First-principles data

Compound & Symmetry & Method & Remark & Calculated bandgap [eV] & lab value \\
\hline
rhombohedral AlI$_6$K$_2$O$_{18}$ & R$\bar{3}$ & hybrid DFT (HSE06) & - & 0.00 & - \\
monoclinic AlF$_7$Tl$_4$ & C2/m & hybrid DFT (HSE06) & - & 4.19 & - \\
tetragonal F$_6$K$_2$Nb & P4$_2$/mnm & DFT (r2SCAN) & - & 0.86 & - \\
hexagonal GaNd$_3$NiSe$_7$ & P6$_3$ & hybrid DFT (HSE06) & 4f levels left out & 2.28 & - \\
monoclinic NiRh$_2$Zn & Cm & hybrid DFT (HSE06) & - & 0.00 & - \\
monoclinic F$_4$O$_5$Tc$_2$ & P2$_1$/c & r²SCAN+rVV10 & - & 2.40 & - \\
MgZn2-type Ru$_2$Y & - & DFT (r2SCAN) & - & 0.00 & band gap 0 eV (C14, a metal, no gap) \\
rhombohedral FeO$_{24}$P$_6$Sb$_3$ & R3 & hybrid DFT (HSE06) & - & 4.66 & - \\
monoclinic F$_4$K$_2$O$_2$Pu & C2/m & DFT (r2SCAN) & - & 1.63 & - \\
Y3Sn2Si2 & C2/m & DFT (r2SCAN) & - & 0.00 & - \\
monoclinic CuLi$_3$P$_3$ & C2/m & hybrid DFT (HSE06) & - & 0.00 & - \\
monoclinic CsGaTe$_2$ & C2/c & hybrid DFT (HSE06) & - & 2.29 & - \\